Crystal & Symmetry & Theory & Remark & Result \\
\hline
Lu2IClBr4 & P1 & HSE06+D3(BJ) & - & mean atomic volume 32.9 Å³/atom \\
tetragonal TaZnGaAl intermetallic & I-4m2, no. 119 & HISS & - & DOS within ~0.2 eV of E_F 0.230 states/eV per atom; average Fermi velocity 7.935 10⁵ m/s; Hill-averaged shear modulus G_H 97.67 GPa; isotropic Young's modulus in the Voigt–Reuss–Hill (VRH) scheme 238.1 GPa; stiffness matrix element C11 237.5 GPa; stiffness matrix element C12 137.6 GPa \\
monoclinic Cs2NaRhI4Br2 & C2/m, no. 12 & PBEsol & - & bulk modulus B_0 8 GPa \\
orthorhombic HfNi5 intermetallic & Cmmm, no. 65 & r2SCAN & - & mean atomic volume 11.9 Å³/atom \\
hexagonal Y3CuZn2Al3 intermetallic & P-62m, no. 189 & r2SCAN & - & basal-plane ρ_e-ph at 300 K 83.06 μΩ·cm; phonon-limited resistivity along the c axis at 300 K 45.60 μΩ·cm; λ_e-ph 0.442; electronic mean free path at T = 300 K 4.475 nm \\
rhombohedral BaRh2Zn intermetallic & R-3m, no. 166 & r2SCAN & - & unit cell dimension a 4.450 Å; c-axis lattice parameter 16.46 Å; mass density 7.211 g/cm3; mean NN distance 2.656 Å \\
rhombohedral Au2SrSnCl6 (gold strontium tin chloride) & R-3, no. 148 & MACE-MPA-0 (machine-learned potential) & doubtful: it relaxed to a cell whose proportions differ from the given one's by over 8% & mean atomic volume 31.3 Å³/atom \\
rhombohedral BaCa8P6 (barium calcium phosphide) & R-3, no. 148 & r2SCAN & - & bulk modulus B_0 43 GPa \\